Calculated properties

Fe5Co3Ni6 in Cm by DFT (PBEsol) -> enthalpy of formation 0.0 eV atom⁻¹
Sc2Ni3MnGe4 in P-4m2 by MACE-MPA-0 (machine-learned potential) -> enthalpy of formation -0.5 eV atom⁻¹
Ba2FeIr4Ge3 in P-4m2 by DFT (PBEsol) -> V/N 19 Å3/atom
scandium thiophosphate in P-1, under biaxial strain of -1.5% in the (001) plane by rev-vdW-DF2 -> electron effective mass 0.92 m_0
Mg5Cd in Amm2, on the lattice of Mg5In by BLYP -> computed E_gap 0.0 eV
chromous sulfide in P63/mmc by DFT (r2SCAN) (remark: not the ground state) -> density of electronic states g(E) within roughly 0.2 eV on either side of the Fermi level 0.421 states/eV per atom, spin polarization P close to the Fermi level 75.67 %, polycrystalline shear modulus in the Voigt-Reuss-Hill approximation 24.28 GPa, Hill Young's modulus E_H 66.18 GPa, c11 116.0 GPa, c12 79.02 GPa
Ag3BiSe4 in Fmm2 by TM -> density of electronic states g(E) within roughly 0.4 eV on either side of the Fermi level 0.581 states/eV per atom
ordered Ga0.5Al0.5P in Cm by DFT (r2SCAN) -> mean P-site bond distance (CN = 4) 2.366 Å